Simulation summary

[r2SCAN] FeCo3Ni2 in P3m1, no. 156, (11-20) surface plane, 7.4 Å film: specific surface energy = 2.48 J/m2